wurtzite ZnO with Be on 25% of the cation sites ((0001) film at +3% biaxial strain, one quasi-random Zn36Be12O48 cell, uniform polarization reversal through the layered hexagonal structure) was studied in r2SCAN+rVV10 (remark: this method missed its lab check; real films switch at far lower fields), where its intrinsic coercive field from the path's steepest slope (forward) equals 22.5 MV/cm and its intrinsic coercive field from the path's steepest slope (backward) equals 24.2 MV/cm.
Within DFT-r2SCAN, an H atom (neighbours Ga at 1.63 Å (which has 3 O), Ga at 2.03 Å (3 O); nearest O at 2.85 and 2.93 Å) at an O vacancy holding one H (charge 0; as H on metal; the missing O was bonded to 3 Ga; nearest metals Ga at 1.9 Å, Ga at 2.0 Å, Ga at 2.4 Å, Zn at 2.9 Å and Zn at 3.4 Å) in amorphous ternary oxide containing gallium and zinc in a mole ratio of 1 to 1 (remark: not checked against measurements; a learned potential made the glass; it may ionize in a larger cell; this form is never the stable one in HSE06) is found to have an isotropic ¹H hyperfine coupling of -29.2 MHz, a principal ¹H hyperfine value (smallest in size) of 0.1 MHz, a principal ¹H hyperfine value (middle in size) of -43.8 MHz and a principal ¹H hyperfine value (largest in size) of -44.0 MHz.
the reaction Al(CH3)2Cl* → Al(CH3)Cl* + CH3* on Al-terminated γ-TiAl(110) precovered with 17.5 F per nm² (1.37 nm² cell) was studied in optB88-vdW//rev-vdW-DF2 (remark: the same calculation in rev-vdW-DF2 missed its lab check on clean surfaces' barriers; the layer has a lower arrangement that the search missed; the barrier may be too high, as the path starts above the reactants' lowest state; the surface itself rearranges; the search may have missed a lower arrangement of the layer; may include a further rebuilding of the surface; any barrier to entering the layer is left out; DFT didn't follow the whole path), where its energy of the transition state relative to the gas-phase reactant equals -0.29 eV.
one F atom on free-standing monolayer h-BN, Stone–Wales defected (deposited from below, landing site, relaxed defect's faces inequivalent (one called upper)) was studied in rev-vdW-DF2 on r2SCAN+rVV10 geometries (remark: the atom heals the defect), where its net spin moment equals 1 μB.